DFT results

* W(100) [Pm-3n]/ZnO(10-10) [P63mc] interface: r²SCAN+rVV10 (remark: this method failed a lab check: work of separation) separation work 2.90 J/m^2
* a-Ti0.8P0.2O2.1/Ge: dielectric-dependent PBE0 (remark: a learned potential made the glass; this method failed its lab check) computed forbidden gap width of the dielectric 5.349 eV
* In0.625Ga0.375Sb–In0.3125Al0.4375Ga0.25Sb heterointerface, coherently strained to (001)-oriented In0.375Ga0.625Sb: HSE06 + SOC conduction-band edge of In0.3125Al0.4375Ga0.25Sb above that of In0.625Ga0.375Sb 0.482 eV, valence-band edge of In0.625Ga0.375Sb above that of In0.3125Al0.4375Ga0.25Sb 0.262 eV, computed band gap of In0.625Ga0.375Sb 0.173 eV, computed band gap of In0.3125Al0.4375Ga0.25Sb 0.917 eV
* YOF(0001) [R-3m]/single-layer GaSe interface: r²SCAN+rVV10 (remark: this method missed its lab check) total (electronic + ionic) out-of-plane dielectric constant of the film 11.3
* YSe(100) [Fm-3m]/Ba3In2O6(001) [I4/mmm] interface: r²SCAN+rVV10 shortest distance across the interface 2.12 Å, interfacial dipole energy 0.26 eV
* Pd(111) bonded to Ga2O3(01−12) (corundum type): r²SCAN+rVV10 with HSE06 band edges barrier height ΦBn 1.84 eV [experiment: Pd on Ga2O3 (β): Schottky barrier for electrons 1.27 eV (single crystal, (010) face, 300 K, internal photoemission)]
* TiN(100) [Fm-3m] on ZnAl2O4(100) [Fd-3m]: r²SCAN+rVV10 with HSE06 band edges (remark: this method failed a lab check: a barrier's change between two metals on one substrate) barrier height ΦBn 2.08 eV, barrier height ΦBp 3.96 eV
* interface between AlSn and a-SiO2: DFT (r2SCAN) (remark: a learned potential made the glass) gate electrode EWF 4.231 eV, vacuum work function of the electrode cleaved from the insulator 4.257 eV, unrelaxed interfacial separation energy per unit area 0.273 J/m^2
* Ge(110)–ErH2 interface: DFT (r2SCAN) interface energy 0.50 J/m^2
* AlAs0.875Sb0.125–Ge heterointerface, coherently strained to (110)-oriented Ge: HSE06 + SOC (remark: this method failed a lab check: barrier for electrons) conduction-band edge of Ge above that of AlAs0.875Sb0.125 0.071 eV
* InSe(0001) [R3m] with an InGaO3(0001) [P63/mmc] overlayer: r²SCAN+rVV10 with HSE06 band edges valence-band edge of InGaO3 above that of InSe -1.33 eV, conduction-band edge of InGaO3 above that of InSe 0.84 eV
* a-BeTiO3/GaN: r²SCAN with hybrid band edges (remark: a learned potential made the glass; this method failed a lab check: barrier for electrons) electron injection barrier 0.91 eV
* La2Si2O7(001) [P21/c]/RuO2(101) [P42/mnm] interface: r²SCAN+rVV10 (remark: this method missed its lab check) total (electronic + ionic) out-of-plane dielectric constant of the film 10.7
* a-Ti0.9Ca0.1O1.9/GaN: r²SCAN with hybrid band edges (remark: a learned potential made the glass) hole injection barrier 0.806 eV
* Ca2Ge(001) [Pnma]/Ba2ZrS4(001) [I4/mmm] interface: r²SCAN+rVV10 separation work 0.84 J/m^2, shortest distance across the interface 2.72 Å, interfacial dipole energy -0.23 eV
* ZnTiO3(10-14) [R-3] with a Gd3NbO7(100) [Cmcm] overlayer: r²SCAN+rVV10 with HSE06 band edges (remark: 4f levels left out) valence-band edge of Gd3NbO7 above that of ZnTiO3 1.00 eV, conduction-band edge of Gd3NbO7 above that of ZnTiO3 0.50 eV
* interface between crystalline Mo3ZrN4 and a-HfO2, interfacial oxygen 4.5 nm⁻²: DFT (r2SCAN) (remark: a learned potential made the glass; this method failed its lab check) gate electrode EWF 4.977 eV
* Ru(0001) bonded to delafossite-type CuAlO2(01−12): r²SCAN+rVV10 (remark: this method failed a lab check: a work of adhesion's change between two substrates) ideal work of separation (W_sep) 1.61 J/m^2, effective work of adhesion min(W_sep, 2γ_metal) 1.61 J/m^2, angle of contact 120 °
* a-La0.9Ti0.1O1.55/4H-SiC: dielectric-dependent PBE0 (remark: a learned potential made the glass) computed forbidden gap width of the dielectric 5.115 eV
* Ni(111) [Fm-3m]/Pr2O3(0001) [P-3m1] interface: r²SCAN+rVV10 (remark: this method failed a lab check: work of separation) separation work 1.42 J/m^2
* Pm-3m YAg(100) on P4/nmm SrHCl(001): r²SCAN+rVV10 with HSE06 band edges (remark: this method failed a lab check: a barrier's change between two metals on one substrate) barrier height ΦBn 0.69 eV, barrier height ΦBp 4.35 eV
* c-BN(110)–Sb interface: r²SCAN with HSE06 band edges (remark: this method failed its lab check) barrier height ΦBn 2.25 eV, barrier height ΦBp 3.53 eV
* amorphous Ba0.5Zr0.5O1.29N0.14 on 4H-SiC: dielectric-dependent PBE0 (remark: a learned potential made the glass) computed forbidden gap width of the dielectric 4.475 eV
* monolayer GaSe on Cd(0001): r²SCAN+rVV10 with HSE06 band edges (remark: this method failed a lab check: a barrier's change between two contacts, against spectra) barrier height ΦBn 0.504 eV, barrier height ΦBp 2.484 eV
* Be substituting for Si at the interface between GaP and the Si(001) substrate, 1.69×10¹⁴ atoms/cm²: hybrid DFT (HSE06) site energy w.r.t. the main interface site (substitutional, bulk-like Si) 1.20 eV, relative energy when substituting for Si in the first Si atomic layer (main interface site = 0) 0.00 eV
* RuAs2(001) [Pnnm]/SrTa4O11(10-12) [P6322] interface: r²SCAN+rVV10 shortest distance across the interface 1.82 Å
* TaB2(10-11) [P6/mmm]/Lu2O3(110) [Ia-3] interface: r²SCAN+rVV10 (remark: this method failed a lab check: work of separation) separation work 1.33 J/m^2
* Cu(111) [Fm-3m]/LaP(100) [Fm-3m] interface: r²SCAN+rVV10 (remark: this method failed a lab check: work of separation) separation work 1.76 J/m^2
* Pm-3m MgAu(110) on Cc Cu2GeS3(010): r²SCAN+rVV10 shortest distance across the interface 2.44 Å, interfacial dipole energy -0.90 eV
* Fm-3m CaF2(111) on P63/mmc Ti(0001): r²SCAN+rVV10 (remark: this method missed its lab check) film material's bulk static relative permittivity normal to the interface 7.05, bulk ε∞ of the film material along the surface normal 2.20
* HfSiS(001) [P4/nmm] on Cu2HgSiTe4(103) [I-42m]: r²SCAN+rVV10 with HSE06 band edges (remark: this method failed a lab check: a barrier's change between two metals on one substrate) barrier height ΦBn 0.46 eV, barrier height ΦBp 0.24 eV
* Im-3m Mo(110) on P21/m ZrS3(001): r²SCAN+rVV10 (remark: this method failed a lab check: work of separation) separation work 3.12 J/m^2